Computed values

cubic Ba<sub>2</sub>YRuO<sub>6</sub> in Fm-3m by r2SCAN -> ∂E<sub>g</sub>/∂p -9.2 meV/GPa, calculated change in band gap per unit volumetric strain 1.38 eV, calculated direct-gap volume deformation potential a<sub>V</sub> 1.16 eV, relative change in magnetic moment per unit volumetric strain, (dM/M)/(dV/V) 0.15, modulus of hydrostatic compression 149 GPa
orthorhombic K<sub>2</sub>AgNbS<sub>4</sub> in Fddd by r2SCAN+rVV10 -> ∂E<sub>g</sub>/∂p -18.8 meV/GPa, calculated change in band gap per unit volumetric strain 0.40 eV, calculated direct-gap volume deformation potential a<sub>V</sub> 0.40 eV, modulus of hydrostatic compression 21.0 GPa
orthorhombic C<sub>10</sub>H<sub>10</sub>AgClN<sub>4</sub>O<sub>4</sub>S in P2<sub>1</sub>2<sub>1</sub>2 by r2SCAN+rVV10 -> ∂E<sub>g</sub>/∂p -25.0 meV/GPa, calculated change in band gap per unit volumetric strain 0.42 eV, calculated direct-gap volume deformation potential a<sub>V</sub> 0.62 eV, modulus of hydrostatic compression 16.9 GPa
orthorhombic Mg<sub>2</sub>HgS<sub>3</sub> in Fdd2 by r2SCAN -> ∂E<sub>g</sub>/∂p 54.7 meV/GPa, calculated change in band gap per unit volumetric strain -3.23 eV, calculated direct-gap volume deformation potential a<sub>V</sub> -3.23 eV, modulus of hydrostatic compression 59.1 GPa
trigonal SrCrAsO<sub>6</sub> in P312 by r2SCAN+U -> ∂E<sub>g</sub>/∂p 3.4 meV/GPa, calculated change in band gap per unit volumetric strain -0.36 eV, calculated direct-gap volume deformation potential a<sub>V</sub> -0.38 eV, relative change in magnetic moment per unit volumetric strain, (dM/M)/(dV/V) 0.66, modulus of hydrostatic compression 105 GPa
tetragonal Sr<sub>2</sub>ZnRhO<sub>6</sub> in I4/m by r2SCAN -> ∂E<sub>g</sub>/∂p -5.4 meV/GPa, calculated change in band gap per unit volumetric strain 0.79 eV, calculated direct-gap volume deformation potential a<sub>V</sub> -0.89 eV, relative change in magnetic moment per unit volumetric strain, (dM/M)/(dV/V) 0.12, modulus of hydrostatic compression 146 GPa
triclinic HgC<sub>3</sub>NH<sub>4</sub>Cl<sub>2</sub> in P-1 by r2SCAN+rVV10 -> ∂E<sub>g</sub>/∂p -152 meV/GPa, calculated change in band gap per unit volumetric strain 2.05 eV, calculated direct-gap volume deformation potential a<sub>V</sub> 1.82 eV, modulus of hydrostatic compression 13.6 GPa
trigonal MgPtTeO<sub>6</sub> in P-31c by r2SCAN -> ∂E<sub>g</sub>/∂p 11.0 meV/GPa, calculated change in band gap per unit volumetric strain -1.34 eV, calculated direct-gap volume deformation potential a<sub>V</sub> -1.38 eV, modulus of hydrostatic compression 123 GPa